{"compound": "B8MnV3", "space_group": "P6/mmm, No. 191", "method": "DFT (r2SCAN)", "bulk modulus B [GPa]": 255}
{"compound": "Ni2O2·H2O", "space_group": "P-1, No. 2", "method": "r2SCAN+U+rVV10", "calculated minimum vertical gap between the valence and conduction bands [eV]": 3.12}
{"compound": "Ba3Nb2O7", "space_group": "I4/mmm, No. 139", "method": "DFT (r2SCAN)", "theoretical density [g/cm3]": 6.50, "cohesive energy (E_coh) [eV/atom]": 6.31, "total density of states (TDOS) at EF [per eV per atom]": 0.23}
{"compound": "MgMnO3V", "space_group": "P3m1, No. 156", "method": "DFT (r2SCAN)", "bulk modulus B [GPa]": 173}
{"compound": "La6O8(O2)", "space_group": "C2/m", "method": "DFT (r2SCAN)", "theoretical density [g/cm3]": 6.42, "E_compound − E_competing phases [meV/atom]": 4, "cohesive energy (E_coh) [eV/atom]": 6.73}
{"compound": "TbSn3Bi5", "space_group": "Pm", "method": "r2SCAN+rVV10", "formation energy per atom [eV/atom]": -0.1}
{"compound": "Ag2HgIn", "space_group": "Pmmn, No. 59", "method": "r2SCAN+rVV10", "theoretical density [g/cm3]": 11.42, "cohesive energy (E_coh) [eV/atom]": 2.45, "total density of states (TDOS) at EF [per eV per atom]": 0.25}
{"compound": "ordered Sr0.6Ca0.4O", "space_group": "Cmmm, No. 65", "method": "DFT (r2SCAN)", "theoretical density [g/cm3]": 4.27, "E_compound − E_competing phases [meV/atom]": 109, "cohesive energy (E_coh) [eV/atom]": 5.34}
{"compound": "FeTe4", "space_group": "P21/c, No. 14", "method": "r2SCAN+rVV10", "theoretical density [g/cm3]": 7.10, "E_compound − E_competing phases [meV/atom]": 83, "cohesive energy (E_coh) [eV/atom]": 2.97, "total density of states (TDOS) at EF [per eV per atom]": 0.47}
{"compound": "AlFeGa", "space_group": "Fdd2, No. 43", "system": "no spin", "method": "DFT (r2SCAN)", "calculated band gap Eg [eV]": 0.4}
{"compound": "SrScIO6", "space_group": "P312", "method": "hybrid DFT (HSE06)", "calculated minimum vertical gap between the valence and conduction bands [eV]": 4.59}
{"compound": "AuMg2Zr", "space_group": "P42/mmc, No. 131", "method": "DFT (r2SCAN)", "formation energy per atom [eV/atom]": -0.3}